DFT (LDA) run on Ru2GeO (space group #187) finished: D(E) averaged from about 0.2 eV below to about 0.2 eV above E_F = 1.052 states/eV per atom
SevenNet-l3i5 (machine-learned potential) run on Zr5TiN6 (space group #164) finished: elastic tensor component C44 = 149.1 GPa
DFT (PBEsol) run on La2NiZnSb4 (space group #115) finished: lattice parameter a = 4.319 angstrom, lattice parameter c = 10.32 angstrom, calculated density = 7.664 g/cm³, mean nearest-neighbour (NN) spacing = 2.899 angstrom, distance from nickel to the closest atom in its first coordination shell = 2.659 angstrom, d_max from Ni to its first coordination shell = 2.659 angstrom
DFT (PBEsol) run on In2GaAs3 (space group #44) finished: V/N = 26.3 Å3/atom